Simulation summary

- Ba<sub>2</sub>MgCu<sub>2</sub> [#127], Mn<sub>Cu</sub>, dopant: Mn, 12.5%: DFT (PBEsol) DOS within ~0.4 eV of E<sub>F</sub> 0.756 states/eV per atom, spin polarization near E<sub>F</sub> -14.63 %, total spin magnetic moment of the cell 3.398 μ_B, largest atomic spin magnetic moment 3.698 μ_B
- Mg<sub>4</sub>GaSn, (101)-oriented film, slab thickness ca. 11 Å, Miller indices {111} referred to the underlying cubic lattice: DFT (PBEsol) (remark: doubtful) DOS within ~0.2 eV of E<sub>F</sub> 0.482 states/eV per atom
- Sc<sub>3</sub>PdGa<sub>2</sub> [#123]: r2SCAN meta-GGA lattice parameter a 3.346 angstrom, lattice parameter c 9.859 angstrom, calculated density 5.726 g/cm3, avg. NN distance r<sub>NN</sub> 2.875 angstrom, minimum distance between any two atoms 2.857 angstrom
- Ga<sub>2</sub>Al<sub>2</sub>AsSb<sub>3</sub> [#8], As<sub>Sb</sub>[0] (site 5 of 6), 48-atom simulation cell: r2SCAN meta-GGA mean outward NN displacement Δr around the defect -0.141 angstrom, largest atomic shift in the host crystal 0.167 angstrom
- Mg4IrCu [P4/mmm], neutral C interstitial, 24-atom cell: r2SCAN meta-GGA DOS within ~0.4 eV of E<sub>F</sub> 0.281 states/eV per atom
- YGa [Cmcm]: HSE06 hybrid DFT calculated VBM–CBM gap 0.00 eV
- NbWMo2Te8 [P-6m2]: rVV10 DOS within ~0.4 eV of E<sub>F</sub> 0.342 states/eV per atom
- Ti<sub>2</sub>FePt [#123], Ta<sub>Ti</sub>, sublattice concentration 1/16: r2SCAN meta-GGA substitution energy E<sub>sub</sub> 0.66 eV